Computed values

DFT-PBE gives SnC (space group R3m) (+1.5% biaxial strain in the (0001) plane) an average volume per atom of 17 A^3/atom.